Computed values

Compound  Functional  Remark  Ground-state spin multiplicity
gaseous Mo(CH3C(CH2)(CH3)N)((CH3)3CN)Cl2  ωB97M-V//ωB97X-D3(BJ)  a species has a lower, rearranged form  2
gaseous NiCpBr  ωB97M-V//ωB97X-D3(BJ)  -  3